DFT results

| crystal | case | functional | remark | minimum Mo–Mo bond length [Å] | longest Mo–Mo bond length [Å] | molybdenum–nickel bond distance to the adsorbate [Å] | molybdenum–carbon bond distance to the adsorbate [Å] |
|---|---|---|---|---|---|---|---|
| Mo(110) (clean surface) | surface Mo atom (bonded to 10 Mo, and to Ni and C of the adsorbate; 0.1 Å above the adsorbate-free surface's top heavy atom) beside reacted NiCp2 (split into C10H9Ni (on Mo) and H (on Mo)), coverage 0.89 per nm² | r2SCAN+rVV10 | other products may be lower | 2.63 | 3.43 | 2.43 | 2.63 |